compound  space group  theory  result
IrAu8  I4/mmm  r2SCAN  electrons per atom (filled shells, Ir 5d) 8.3; band centre from the Fermi level (filled shells, Ir 5d) -1.66 eV; electrons per atom (filled shells, Au 5d) 9.7; band centre from the Fermi level (filled shells, Au 5d) -4.20 eV
Cl2 Cs5 O4 Ta1  Amm2  r2SCAN+rVV10  electrons per atom (filled shells, Cs 5p) 5.9; band centre from the valence band top (filled shells, Cs 5p) -6.90 eV; electrons per atom (filled shells, Ta 5d) 2.6; band centre from the valence band top (filled shells, Ta 5d) -2.05 eV; electrons per atom (filled shells, O 2p) 5.0; band centre from the valence band top (filled shells, O 2p) -1.10 eV
C12H9ClN4O3  Cc  r2SCAN+rVV10  electrons per atom (filled shells, C 2p) 2.7; band centre from the valence band top (filled shells, C 2p) -5.37 eV; electrons per atom (filled shells, H 1s) 0.6; band centre from the valence band top (filled shells, H 1s) -6.58 eV; electrons per atom (filled shells, O 2p) 4.5; band centre from the valence band top (filled shells, O 2p) -3.65 eV
Pt1 Rh2 Ru3  C2/m  r2SCAN  electrons per atom (filled shells, Ru 4d) 7.1; band centre from the Fermi level (filled shells, Ru 4d) -3.20 eV; electrons per atom (filled shells, Rh 4d) 8.2; band centre from the Fermi level (filled shells, Rh 4d) -3.00 eV; electrons per atom (filled shells, Pt 5d) 8.8; band centre from the Fermi level (filled shells, Pt 5d) -3.98 eV
Au7 La2 Zn12  P-3  r2SCAN  electrons per atom (filled shells, Zn 3d) 10; band centre from the Fermi level (filled shells, Zn 3d) -7.52 eV
Au1 La1 O3  P21/m  r2SCAN  electrons per atom (filled shells, La 5d) 1.1; band centre from the valence band top (filled shells, La 5d) -2.90 eV; electrons per atom (filled shells, La 4f) 0.2; band centre from the valence band top (filled shells, La 4f) -1.86 eV; electrons per atom (filled shells, Au 5d) 8.8; band centre from the valence band top (filled shells, Au 5d) -4.02 eV
Ru3 Si2 Y1  P6/mmm  r2SCAN  electrons per atom (filled shells, Y 4d) 1.9; band centre from the Fermi level (filled shells, Y 4d) -2.27 eV; electrons per atom (filled shells, Ru 4d) 7.5; band centre from the Fermi level (filled shells, Ru 4d) -2.50 eV; electrons per atom (filled shells, Si 3p) 2.6; band centre from the Fermi level (filled shells, Si 3p) -4.00 eV
Ca4 O20 Si4 Ti3 Zr1  P-1  r2SCAN  electrons per atom (filled shells, O 2p) 5.1; band centre from the valence band top (filled shells, O 2p) -2.21 eV
Ag8 Ga1 Zn4  C2/m  r2SCAN  electrons per atom (filled shells, Ga 4p) 3.0; band centre from the Fermi level (filled shells, Ga 4p) -3.36 eV
EuCu5In  R-3m  r2SCAN  electrons per atom (filled shells, In 5s) 1.2; band centre from the Fermi level (filled shells, In 5s) -5.99 eV; electrons per atom (filled shells, In 5p) 2.5; band centre from the Fermi level (filled shells, In 5p) -2.78 eV
TlCoGaF6  C2  r2SCAN+U  electrons per atom (filled shells, Tl 6s) 1.9; band centre from the valence band top (filled shells, Tl 6s) -2.08 eV; electrons per atom (filled shells, Tl 6p) 0.3; band centre from the valence band top (filled shells, Tl 6p) -3.91 eV; electrons per atom (filled shells, Co 3d) 7.1; band centre from the valence band top (filled shells, Co 3d) -2.12 eV
Ge2 Pt7 Sb1  I4/mmm  r2SCAN  electrons per atom (filled shells, Pt 5d) 9.0; band centre from the Fermi level (filled shells, Pt 5d) -3.55 eV; electrons per atom (filled shells, Ge 4s) 1.4; band centre from the Fermi level (filled shells, Ge 4s) -10.22 eV; electrons per atom (filled shells, Ge 4p) 2.8; band centre from the Fermi level (filled shells, Ge 4p) -5.10 eV
PbIn2NpCl8  P2/m  r2SCAN+U  electrons per atom (filled shells, Np 6d) 2.1; electrons per atom (filled shells, Np 5f) 3.8; band centre from the valence band top (filled shells, Np 5f) -2.00 eV; electrons per atom (filled shells, Cl 3p) 5.4; band centre from the valence band top (filled shells, Cl 3p) -2.82 eV
P2 Sc1 Se6  R3  r2SCAN+rVV10  electrons per atom (filled shells, Sc 3d) 1.6; electrons per atom (filled shells, P 3p) 3.0; electrons per atom (filled shells, Se 4p) 4.4; band centre from the Fermi level (filled shells, Se 4p) -2.02 eV
Al2 Hf1 Pd1  P4/mmm  r2SCAN  electrons per atom (filled shells, Hf 5d) 3.2; band centre from the Fermi level (filled shells, Hf 5d) -1.89 eV; electrons per atom (filled shells, Pd 4d) 9.4; band centre from the Fermi level (filled shells, Pd 4d) -4.11 eV; electrons per atom (filled shells, Al 3p) 2.2; band centre from the Fermi level (filled shells, Al 3p) -3.58 eV
Bi1 Ga1 In2  P21/m  r2SCAN+rVV10  electrons per atom (filled shells, In 5s) 1.2; band centre from the Fermi level (filled shells, In 5s) -4.95 eV; electrons per atom (filled shells, In 5p) 1.8; band centre from the Fermi level (filled shells, In 5p) -3.52 eV; electrons per atom (filled shells, Ga 4s) 1.3; band centre from the Fermi level (filled shells, Ga 4s) -5.69 eV